| formula | space group | functional | remark | result |
|---|---|---|---|---|
| tetragonal Sn4InMg5 | P4/mmm | r2SCAN | - | main component Vzz of the EFG tensor at In 1.33 ×10²¹ V/m²; (Vxx − Vyy)/Vzz at the In site 0.00; abs(CQ) for In 24.9 MHz; position of the highest-frequency peak in the indium NQR spectrum 4.14 MHz |
| rhombohedral RuK2Te3O12 | R-3m | r2SCAN | - | site-averaged Ru spin moment (incl. induced contributions) 2 μ_B |
| cubic TaRuSr2O6 | Fm-3m | r2SCAN | - | ε2^inter(3 eV) 4.0; ε2^inter(5 eV) 0.34 |
| cubic InZnPtSc | F-43m | r2SCAN | - | density of states at the Fermi energy including spin-orbit interaction 0.43 per eV per atom |
| monoclinic Sb7O5F11 | C2 | r2SCAN | - | me* (2° from [001]) 1.3 m0; electron mass parallel to the b-axis 4.2 m0; electron effective mass at 2° from the normal to the bc plane 10 m0 |
| cubic Cm2RuH6 | Fm-3m | HSE06 | - | calculated bandgap energy 0.00 eV |
| KPbAs | P63mc | r²SCAN shifted to the HSE06 gap + SOC | - | zero-frequency electronic refractive index 3.40; electronic part of the relative permittivity (εel) 11.6; refractive index at 589 nm 3.68; long-wavelength refractive-index anisotropy 0.633; birefringence at a wavelength of 589 nm 1.157; direct absorption onset at α = 1 μm⁻¹ 0.52 eV |
| monoclinic AlAuK2Cl6 | C2 | r²SCAN+rVV10 | - | minimum aluminum–chlorine bond distance d_min 2.15 angstrom; minimum gold–chlorine bond distance d_min 2.27 angstrom; minimum potassium–chlorine bond distance d_min 3.08 angstrom |
| orthorhombic CoZr3N | Cmcm | r2SCAN | metallic, and in good metals electrons carry most of the heat | bulk/shear modulus ratio 1.79; longitudinal sound velocity 6.24 km s⁻¹; transverse wave speed cT 3.53 km s⁻¹; average elastic wave velocity vm 3.93 km s⁻¹; Debye temp. 463 K; κ_min 1.2 W/(m K) |
| tetragonal Ru2CrV5 | I4/mmm | r2SCAN | metallic, and in good metals electrons carry most of the heat | bulk/shear modulus ratio 1.98; longitudinal sound velocity 6.62 km s⁻¹; transverse wave speed cT 3.64 km s⁻¹; average elastic wave velocity vm 4.06 km s⁻¹; Debye temp. 514 K; κ_min 1.4 W/(m K) |
| cubic ZnCu2O4 | Fd-3m | r2SCAN | - | main component Vzz of the EFG tensor at Cu -1.03 ×10²¹ V/m²; (Vxx − Vyy)/Vzz at the Cu site 0.00; abs(CQ) for Cu 5.47 MHz; position of the highest-frequency peak in the copper NQR spectrum 2.73 MHz; main component Vzz of the EFG tensor at Zn 0.00 ×10²¹ V/m²; main component Vzz of the EFG tensor at O 1.51 ×10²¹ V/m² |
| tetragonal SrCs2P4O12 | I-4 | r2SCAN | - | 5p orbital population per Cs atom (occupied states) 6.0; barycentre of the filled part of the Cs 5p band referenced to the valence band edge Ev -5.13 eV; 3p orbital population per P atom (occupied states) 1.2; barycentre of the filled part of the P 3p band referenced to the valence band edge Ev -4.97 eV; 2p orbital population per O atom (occupied states) 5.0; barycentre of the filled part of the O 2p band referenced to the valence band edge Ev -2.21 eV |
| Fr2TlAlH6 | Fm-3m | r²SCAN shifted to the HSE06 gap | - | zero-frequency electronic refractive index 2.28; electronic part of the relative permittivity (εel) 5.21; refractive index at 589 nm 2.55; direct absorption onset at α = 1 μm⁻¹ 2.74 eV; calculated energy difference ΔE (absorption onset minus band gap) 1.00 eV; direct absorption onset at α = 10 μm⁻¹ 2.82 eV |
| orthorhombic GaNiFrF6 | Imma | r²SCAN+U | - | minimum gallium–fluorine bond distance d_min 1.87 angstrom; minimum nickel–fluorine bond distance d_min 1.97 angstrom; minimum francium–fluorine bond distance d_min 3.07 angstrom |
| trigonal ordered Zr0.5Ti1.5S3 | P-31c | r2SCAN | - | mean atomic volume 19.0 Å3/atom |
| BaPd4Si4 | I4/m | r2SCAN | - | shear modulus 41.3 GPa; E 111 GPa; Poisson ratio 0.34; D_calc 6.81 g cm⁻³; bulk modulus 115 GPa; universal anisotropic index 1.6 |